{"formula": "SiH3(NEt2) adsorbed on bare Mo(110)", "case": "coverage 0.89 per nm², intact", "xc": "rev-vdW-DF2", "remark": "at best metastable, as a reacted form is lower in r2SCAN+rVV10", "shortest bond from adsorbate Si to surface Mo [Å]": 2.55}
{"formula": "cyclo[CH(SiH2)CHCHCHCH] adsorbed on the Si-terminated (112) surface of tetragonal MoSi2", "xc": "rev-vdW-DF2", "remark": "the surface itself rearranges; some starts fell apart, so it may be short-lived", "shortest bond from adsorbate Si to surface Mo [Å]": 2.63, "shortest bond from adsorbate Si to surface Si [Å]": 2.86, "shortest bond from adsorbate C to surface Si [Å]": 1.93, "longest Si-H bond length within the adsorbate [Å]": 1.52, "Si-C bond length within the adsorbate [Å]": 1.93, "longest C-C bond length within the adsorbate [Å]": 1.56}
{"formula": "Si2H6* on Si-terminated Mo3Si(110)", "xc": "rev-vdW-DF2", "remark": "an adsorbate has partly split", "shortest bond from adsorbate Si to surface Mo [Å]": 2.55, "shortest bond from adsorbate Si to surface Si [Å]": 2.46, "shortest bond from adsorbate H to surface Mo [Å]": 1.84, "shortest bond from adsorbate H to surface Si [Å]": 1.75, "longest Si-H bond length within the adsorbate [Å]": 1.67, "Si-Si bond length within the adsorbate [Å]": 2.78}
{"formula": "SiBrCl2* on Si-terminated Mo5Si3(110)", "xc": "rev-vdW-DF2", "shortest bond from adsorbate Si to surface Mo [Å]": 2.47, "shortest bond from adsorbate Cl to surface Mo [Å]": 2.63, "longest Cl-Si bond length within the adsorbate [Å]": 2.18, "Si-Br bond length within the adsorbate [Å]": 2.28}